{"compound": "B19 TiAu", "space_group": "Pmma", "method": "r2SCAN+SOC", "calculated band gap [eV]": 0.00}
{"compound": "TaO2H", "space_group": "#160", "method": "QSGW", "calculated band gap [eV]": 5.50}